Simulation summary

Q: What does DFT-r2SCAN give for Y4Mg5Zr (space group No. 123)?
A: The K_0 is 48 GPa.

Q: What does DFT-r2SCAN give for LaYAl4 (space group No. 216)?
A: The K_0 is 75 GPa.

Q: What does DFT-r2SCAN give for La2CoCuAg (space group P21/m)?
A: The K_0 is 53 GPa.

Q: What does DFT-r2SCAN give for PdSnSe2 (space group Pmn21)?
A: The K_0 is 77 GPa.

Q: What does DFT-r2SCAN give for BaMg2P2 (space group No. 139)?
A: The K_0 is 48 GPa.

Q: What does DFT-r2SCAN give for LaMg2Zn2Ga2 (space group No. 166)?
A: The K_0 is 62 GPa.

Task: estimate the DFT-r2SCAN result for cubic molybdenum trioxide.
Answer: K_0 232 GPa

Task: estimate the r2SCAN+rVV10 result for Tl2SeBr6 (space group No. 87).
Answer: K_0 22 GPa

Task: estimate the DFT-r2SCAN result for Zr2Au2In (space group No. 127).
Answer: K_0 136 GPa

Q: What does DFT-r2SCAN give for Y3Rh2PdSn3 (space group No. 189)?
A: The K_0 is 110 GPa.

Task: estimate the DFT-r2SCAN result for CuB4O7 (space group Cmcm).
Answer: K_0 223 GPa

Q: What does DFT-r2SCAN give for Ca2Pd3GaGe4 (space group P-4m2)?
A: The K_0 is 92 GPa.

Q: What does DFT-r2SCAN give for LaYAl6 (space group No. 187)?
A: The K_0 is 69 GPa.

Task: estimate the DFT-r2SCAN result for ScFe6Ga6 (space group Immm).
Answer: K_0 134 GPa

Task: estimate the r2SCAN+U result for Fe-langasite Sr3Fe3TaSi2O14.
Answer: K_0 98 GPa

Q: What does DFT-r2SCAN give for Dy4CoCd (space group F-43m)?
A: The K_0 is 61 GPa.